DFT results

gaseous Pt(CO)3(NMe3)⁺, doublet, cation of: tricarbonyl(trimethylamine)platinum by ωB97X-D3(BJ) -> highest Hirshfeld spin population on one carbonyl ligand 0.14, Hirshfeld spin population on the trimethylamine ligand 0.12
(Mg, Zr)-codoped w-Al0.75Sc0.25N with Mg on 2.08% and Zr on 2.08% of cation sites, σ = 0, Al34Sc12ZrMgN48 SQS (one configuration), homogeneous P reversal, wurtzite → h-BN-like → inverted wurtzite by r2SCAN (remark: the same calculation in r2SCAN+rVV10 missed its lab check; real films switch at far lower fields) -> intrinsic coercive field from the path's steepest slope (forward) 17.3 MV/cm, intrinsic coercive field from the path's steepest slope (backward) 16.3 MV/cm
amorphous InGaZnO_x (In/Ga/Zn molar ratio 3/1/1), In atom (bonded to 4 O and 1 H; to 5 O without the defect; 1.83 Å from the defect) at an O vacancy holding two H (charge 0; as two H on metals; the missing O was bonded to 4 In; nearest metals In at 2.1 Å, In at 2.2 Å, In at 2.4 Å, In at 2.6 Å and In at 3.8 Å) by r2SCAN (remark: not checked against measurements; a learned potential made the glass; the structure isn't a minimum in HSE06; with the core hole its sign may differ) -> initial-state In 1s binding-energy shift (relative to its element's mean in the defect-free film) 0.32 eV, initial-state In 1s binding-energy shift (relative to the same atom without the defect) 0.00 eV
GeSe2 in the amorphous state, reaction Se-Se + HCl → Se-Cl + H-Se of one molecule with one Se-Se bond, mean value for 3 representative bonds by PBE0-D3(BJ) on r2SCAN+rVV10 geometries (remark: the same calculation in r2SCAN+rVV10 missed its lab check on reaction energies; a learned potential made the glass; many such bonds gave no path; at some sites the attacked bond doesn't fully break) -> reaction energy (from the free gas and the empty glass, negative if favourable) 0.52 eV